According to DFT-PBEsol, AgAlTe2 (silver aluminum telluride) (#115) has a bulk modulus B of 50 GPa.

At the DFT-PBEsol level, Ga3Al3N2As4 (#156) shows a bulk modulus B of 83 GPa.

At the DFT-PBEsol level, KNa2H3F6 (#12) shows a bulk modulus B of 29 GPa.

According to PET-MAD-S 1.6 (machine-learned potential), Mg2SiGeN4 (#7) has a bulk modulus B of 167 GPa.

According to DFT-PBEsol, Li3NbTe4 (P-43m) has a bulk modulus B of 8 GPa.

At the DFT-PBEsol level, Tl3In2I5 (thallium indium iodide) (#12) shows a bulk modulus B of 18 GPa.

At the DFT-PBEsol level, ZrSi3C4 (#38) shows a bulk modulus B of 188 GPa.

According to DFT-PBEsol, AlGa4P4Sb (#160) has a bulk modulus B of 75 GPa.

According to PET-MAD-S 1.6 (machine-learned potential), intermetallic YNbSn (#129) (remark: doubtful: the cell is unstable against strain in DFT) has a bulk modulus B of 77 GPa.

According to MACE-MPA-0 (machine-learned potential), Ta2Ag (P4/nmm) has a bulk modulus B of 127 GPa.

According to PET-MAD-S 1.6 (machine-learned potential), KSbSe2 (#15) has a bulk modulus B of 15 GPa.

At the DFT-PBEsol level, intermetallic LuAgZn2 (#225) shows a bulk modulus B of 93 GPa.

According to PET-OMat-S (machine-learned potential), Rb2HgGeSe4 (#121) has a bulk modulus B of 17 GPa.

According to PET-OMAD-S (machine-learned potential), Ti2N2O (#36) has a bulk modulus B of 101 GPa.

According to PET-OMat-S (machine-learned potential), CaCuB (calcium copper boride) (#187) has a bulk modulus B of 77 GPa.

At the DFT-PBEsol level, HfTi3C2N2 (#123) shows a bulk modulus B of 274 GPa.

At the DFT-HSE06 level, intermetallic HfAuCd2 (#216) shows a bulk modulus B of 111 GPa.

At the AM05 level, KNa3Te2 (potassium sodium telluride) (#115) shows a bulk modulus B of 19 GPa.

According to SG4, YScInN3 (yttrium scandium indium nitride) (#156) has a bulk modulus B of 186 GPa.

According to DFT-HSE06, Hf3ZrN (hafnium zirconium nitride) (#221) has a bulk modulus B of 150 GPa.

At the DFT-PBEsol level, Ti2Pt2TlSb (titanium platinum thallium antimonide) (#122) shows a bulk modulus B of 146 GPa.

At the N12 level, MgTi2Cr (P4/mmm) shows a bulk modulus B of 89 GPa.

At the DFT-HSE06 level, Mg2SnGeN4 (#31) shows a bulk modulus B of 151 GPa.

At the MACE-MPA-0 (machine-learned potential) level, Cd2Cu5O7 (cadmium copper oxide) (#160) shows a bulk modulus B of 113 GPa.